## Si(100)-(2×1), with one H on each dimer atom, aniline adsorbed, 1.18 nm² cell
r2SCAN+rVV10 results
nearest-neighbour distance from the molecule's C to surface H: 2.60 angstrom

## NH2/NH-terminated amorphous Si3N4 (4.3 NH2/nm², 4.3 NH/nm²), bis(ethylcyclopentadienyl)ruthenium adsorbed on a full inhibitor layer of HCOOH (bound by HCOOH + NH2* → CHO2* + NH3; 4.3 per nm²), less one molecule per cell,, 1.16 nm² surface unit cell
r2SCAN+rVV10 results
remark: crowded by its periodic images; one patch of a glass that a learned potential made; the slab has a lower form
nearest-neighbour distance from the molecule's C to surface H: 2.45 angstrom
vertical distance of the precursor's Ru above the undisturbed layer's highest heavy atom: 1.8 angstrom
net QTAIM (Bader) charge of the adsorbed species: 0.03 e

## a-HfO2 with an OH site density of 6.7 sites/nm², (cyclopentadienyl)tris(dimethylamido)hafnium adsorbed on a full inhibitor layer of hexafluoroacetylacetone (enol) (bound by Hhfac + OH* → C5HO2F6* + H2O; 2.5 per nm²), less one molecule per cell,, 1.19 nm² surface unit cell
r2SCAN+rVV10 results
remark: one patch of a glass that a learned potential made; the reference layer relaxed to a lower form
nearest-neighbour distance from the molecule's C to surface H: 2.20 angstrom
vertical distance of the precursor's Hf above the undisturbed layer's highest heavy atom: -1.1 angstrom
net QTAIM (Bader) charge of the adsorbed species: 0.07 e

## native copper oxide modeled as Cu2O(100) with 5.6 bridging OH nm⁻², 3-hexyne adsorbed, 1.43 nm² surface unit cell
r2SCAN+rVV10 results
nearest-neighbour distance from the molecule's C to surface H: 2.33 angstrom
net QTAIM (Bader) charge of the adsorbed species: 0.01 e

## a-SiO2 with an OH site density of 4.1 sites/nm², tricarbonyl(trimethylenemethane)ruthenium adsorbed on a full inhibitor layer of butyl(dimethylamino)dimethylsilane (bound by SiMe2(nBu)(NMe2) + H* → SiC6H15* + C2H7N; 2.1 per nm²), less one molecule per cell,, 1.45 nm² surface unit cell
r2SCAN+rVV10 results
remark: one patch of a glass that a learned potential made; the slab has a lower form
nearest-neighbour distance from the molecule's C to surface H: 2.35 angstrom
vertical distance of the precursor's Ru above the undisturbed layer's highest heavy atom: -1.8 angstrom
net QTAIM (Bader) charge of the adsorbed species: 0.02 e

## a-Al2O3 with an OH site density of 7.2 sites/nm², 3-hexyne adsorbed, 1.11 nm² surface unit cell
r2SCAN+rVV10 results
remark: includes a surface proton's move; one patch of a glass that a learned potential made; the slab has a lower form
nearest-neighbour distance from the molecule's C to surface H: 2.25 angstrom
net QTAIM (Bader) charge of the adsorbed species: 0.04 e